{"formula": "tetragonal Cu2Ag4ZnO8", "sg": "I4/mmm", "xc": "r2SCAN meta-GGA", "remark": "doubtful: the cell and its end members may not have kept one structure", "E_mix (ref. Cu6ZnO8 and Ag6ZnO8, both Fm-3m) [meV atom⁻¹]": -0.134}